Simulation summary

Compound & System & Functional & Remark & Oxygen-17 quadrupolar coupling C_Q [MHz] & Quadrupolar asymmetry parameter η_Q \\
\hline
amorphous InGaZnO₄ quenched at 3 K/ps & O atom (bonded to 2 In and 1 Ga; 1.79 Å from the defect) at an O vacancy holding two H (charge +2; as one H on metal and a hydroxyl; the missing O was bonded to 3 In and 1 Zn; nearest metals In at 2.1 Å, In at 2.1 Å, In at 2.6 Å, Zn at 2.7 Å and Ga at 3.2 Å) & r2SCAN & such values missed their lab check; a learned potential made the glass & 3.21 & 0.27 \\